Simulation summary

At the DD-RSH-CAM level, Ru on Nb's site in B-Nb2O5 [C2/c] (remark: less sure for a partly filled d or f shell) shows a (-2/-3) charge transition level below the CBM of 0.66 eV.
At the harmonic transition-state theory on r²SCAN+rVV10//rev-vdW-DF2 level, the elementary step CHOH* → HCO* + H* on the Al/Cu-terminated η2-CuAl(001) surface, with cell axes ordered b < c < a (remark: the same calculation in rev-vdW-DF2 missed its lab check on barriers) shows a log10 of the rate constant of the forward reaction in s⁻¹ at 200 °C of 6.8, a log10 of the rate constant of the forward reaction in s⁻¹ at 300 °C of 7.8, a log10 of the rate constant of the forward reaction in s⁻¹ at 400 °C of 8.6 and a log10 of the reverse rate coefficient in s⁻¹ per surface site at 300 °C, for unit coverages of the reacting species of 1.6.
At the r²SCAN+rVV10 level, one B atom on freestanding h-BN monolayer with a 6-atom vacancy cluster (one hexagon) (remark: not checked against measurements; roughly relaxed, and needn't be a minimum or a saddle) shows an energy relative to the gas-phase atom at the neck of the widest pore of -2.20 eV.
At the r²SCAN+rVV10 level, the band of the Si-N stretch of NH2 bonded to Hf and Si (the higher in wavenumber of 2 such; one mode per cell) at the reacting site before the step N-HfCl2(NH2)* + NH3 → N-HfCl(NH2)2* + HCl (earlier: HfCl4 binds at N-H and loses Cl as HCl, then NH3 replaces the grafted group's Cl with NH2, releasing HCl) on β-Si3N4(0001) with 6.0 NH2 and 6.0 NH per nm² (1.5 nm² cell) shows a d_avg of the bonds involved in the stretching mode of 1.736 Å, a Cartesian IFC between the bonded atoms in the bond direction of 19.4 eV/Å² and a weight of the assigned motion in the band of 71 %.
At the PBEsol on r²SCAN+rVV10 geometries level, a free-standing (100) film of 6 cation layers cut from β (C2/m) Ga2O3 (indexed on a 12.2 × 3.0 × 5.8 Å cell, 2×1 cell, bare, doped with 1 Mg for Ga and 1 interstitial H per 35 Å² cell, dopants in the second cation layer) (remark: not checked against measurements) shows a solution energy (taking up rock-salt MgO and H2O and giving off β-Ga2O3) of -0.133 eV per Mg and a dopant-induced shift in the vacuum-level step ΔE_vac (dopant side minus far side) of 0.10 eV.
At the HSE06 level, interstitial Fe in In4AsP3 [P-43m] (an ordered alloy) shows a distance between Fe and its nearest neighbor P in the +2 charge state of 2.44 Å and a distance between Fe and its nearest neighbor P in the +1 charge state of 2.46 Å.
According to DD-r²SCAN, the F_O-N_O complex in zircon-type hafnium silicate (most stable configuration of each charge state) (remark: not checked against measurements) has a lowest principal elastic dipole moment at charge 0 (positive sign: defect expands the lattice) of 1.6 eV, a middle principal value of the elastic dipole tensor Pij at q = 0 (positive = expands the crystal) of 2.7 eV and a largest eigenvalue of the defect force-dipole tensor at charge 0 (positive when the defect expands the lattice) of 9.8 eV.
At the ωB97M-V//ωB97X-D3(BJ) level, the gas-phase dissociation Cu(hfac)2⁻ → Cu(hfac) + hfac⁻ (hfac: hexafluoroacetylacetonato) (remark: not checked against measurements) shows a D(0 K) of 2.11 eV.